Computed values

| formula | symmetry | system | method | remark | result |
|---|---|---|---|---|---|
| InGa2BSb3P | Cm | (010) in-plane biaxial strain of +2%, no out-of-plane cell relaxation | PET-OMat-S (machine-learned potential) | - | strain energy E_s 7.781 meV per atom; direction-averaged in-plane stress σ_ip (positive for tension) 2.313 GPa |
| Ba3Sr3As4P2 | P-62m | - | PBEsol | - | bulk modulus B 42 GPa |
| ScNiGa | P6_3/mmc | - | PET-OMat-S (machine-learned potential) | without LO-TO splitting | maximum zone-center phonon frequency (no LO-TO splitting) 274 cm-1 |
| YOBr | R-3m | on the lattice of YOCl | HSE06+D3 | - | mean nearest-neighbour (NN) spacing 2.460 Å; average distance from the Br site to its 3 nearest neighbors 2.886 Å |